First-principles data

Formula, Symmetry, Functional, Remark, Effective mass of electrons [m₀]
LuWN3, "P21/m, monoclinic", rev-vdW-DF2, -, 0.44
lutetium orthotantalate (LuTaO4), "I-4m2, tetragonal", r2SCAN, doubtful, 0.52
BaSI, "Immm, orthorhombic", PBEsol, -, 0.77
Sr2Sc2O5, C2/m, PBEsol, -, 0.89
Pb6S5Te, "C2/m, monoclinic", r²SCAN+rVV10, doubtful, 0.17
BeHg3Te3S, R3m, PBEsol, -, 0.05
HfZr2PbO8, I-42m, AK13, -, 1.10
Cu2ZnI4, "I-42m, tetragonal", LDA, -, 0.21
K2ThSb2, "P-3m1, trigonal", r²SCAN+D3(BJ)-ATM+SOC, doubtful, 0.76
AgInC4N4, "P-43m, cubic", r²SCAN+D3(BJ)-ATM, -, 2.56
Li2ZnThTe4, "P2/m, monoclinic", r2SCAN, -, 0.43
NaAlNH, "P63mc, hexagonal", LDA, -, 0.33